[HSE06] Y2CuAl3 [P3m1, no. 156]: density of states within about 0.4 eV of the Fermi energy = 0.343 states/eV per atom
[r²SCAN] TiZrNiSi3 [Pm, no. 6]: density of states within about 0.4 eV of the Fermi energy = 0.562 states/eV per atom
[PBEsol] MnPt3O6 [Cmmm, no. 65], neutral O self-interstitial (O_i), vs. pure elements, 30 atoms/cell (remark: not the ground state): E_form = 2.25 eV
[r²SCAN] W2Mo, (101) thin film, thickness ≈ 12 Å, indexed as {310} in the underlying cubic cell, Cr substituted for the outermost W (remark: doubtful): work function φ = 4.17 eV
[PBEsol] Nb2AlC MAX phase, Al-site Sn (Sn_Al), 12.5% Sn doping: density of states within about 0.4 eV of the Fermi energy = 0.364 states/eV per atom
[HISS] CaPdCuGa2 [I-4m2], (100) surface, 6.4 Å film (remark: doubtful: it includes the strain energy of another functional's geometry): surface energy σ = 1.03 J/m2
[r²SCAN] MnIrCoAl [F-43m, no. 216], (110) facet, 8.3-Å-thick slab: density of states within about 0.2 eV of the Fermi energy = 0.604 states/eV per atom, electron spin polarization in an energy window around EF = -1.26 %, maximum spin magnetic moment on a single atom = 3.871 Bohr magnetons
[PBEsol] Ta5V4Mo [Cm, no. 8]: volume = 15.5 Å³/atom
[LDA] Pd2CuAl3 [P-3m1, no. 164]: density of states within about 0.2 eV of the Fermi energy = 0.214 states/eV per atom
[GAM] Mo2VO6 [P42/mnm, no. 136], neutral O vacancy (Vac_O) (site 1 of 2), 36-atom supercell: density of states within about 0.4 eV of the Fermi energy = 0.509 states/eV per atom, electron spin polarization in an energy window around EF = 45.23 %, M_tot per cell = 8.33 Bohr magnetons, maximum spin magnetic moment on a single atom = 1.628 Bohr magnetons
[SevenNet-l3i5 (machine-learned potential)] Mo2Ru4CuAl [R-3m]: modulus of rigidity (Hill average) = 73.68 GPa, E_VRH = 203.5 GPa, elastic modulus C11 = 404.3 GPa, elastic modulus C12 = 238.7 GPa, elastic modulus C13 = 213.6 GPa, elastic modulus C33 = 432.3 GPa
[PBEsol] ScNiP [Pnma, no. 62], (001) facet, 7.0-Å-thick slab: density of states within about 0.2 eV of the Fermi energy = 0.665 states/eV per atom